Calculated properties

With HSE06, we obtain for K2Ag2SnSe4 in P2/c a computed direct band gap of 1.79 eV.